Computed values

compound  symmetry  method  remark  bulk modulus B [GPa]
ZnSnPAs  R3m  MACE-MPA-0 (machine-learned potential)  -  50
Mg1 Ni1 O2  #141  PBEsol  not the ground state  179
Ag2 Ge1 Mg2 Si3 Sr2  #5  PET-MAD-S 1.6 (machine-learned potential)  -  60
Ag2 Hg1 S4 Si1  #121  PBEsol  -  68
Ga2 In1 S2 Se1  #8  MACE-MPA-0+D3(BJ) (machine-learned potential)  -  30
C4 Cr1 Mo2 Nb2 V3  #107  SevenNet-0 (machine-learned potential)  -  241
PdSn2  Pnnm  MACE-MPA-0 (machine-learned potential)  -  68
Au1 B2 Hf2  #65  PET-OMAD-S (machine-learned potential)  -  172
Ga2 Se5  #87  PBEsol  -  26
Cs2K2OCl2  I4/mmm  PBEsol  -  16
Ge1 Zn3  #221  PBEsol  -  79
Hg2 In1 Rb1 Se4  #23  PBEsol  -  18
Cs2 Hg1 S4 Sn1  #5  PBEsol  -  24
Mo1 Se3 Te3 Zr2  #156  rVV10  -  35
NaLaSn2O6  R3  SevenNet-l3i5 (machine-learned potential)  doubtful: the cell is unstable against strain in DFT  124
V8MoWAl2  I4/mmm  PET-OMat-S (machine-learned potential)  -  170
Al3 Ga1 N2 P2  #35  PET-OMat-S (machine-learned potential)  -  113
Hg1 Mg5 S2 Se2 Te2  #1  PBEsol  -  46
Al5P4Sb  R3m  PBEsol  -  77
Ti5In3  Cmmm  PBEsol  -  111
In2 S1 Sc2  #166  PET-MAD-S 1.6 (machine-learned potential)  -  64
Cu1 I1 O6 Sr1  #149  HISS  -  108
HfZrNiS4  Cm  MACE-MPA-0+D3(BJ) (machine-learned potential)  -  92
As1 Bi1 K2 Na4  #25  HSE06  -  14
La2 Pd1 Zn1  #38  PET-OMAD-S (machine-learned potential)  doubtful: it relaxed to a cell whose proportions differ from the given one's by over 8%  61
Mn5Al  P4/mmm  PET-OMat-S (machine-learned potential)  -  132
Cl6 Cs1 Fr2 K3  #12  PET-MAD-S 1.6+D3(BJ) (machine-learned potential)  -  17
C4 Si3 Ti1  #115  SevenNet-0 (machine-learned potential)  -  201
C1 Hf3 N3 Ti1  #25  PBEsol  -  272
Cr1 Mg2 O8 S1  #38  r²SCAN  -  72
Al6 Ba1 Pt1  #123  PBEsol  -  80
CuAg2Pd  I4/mmm  PBEsol  -  148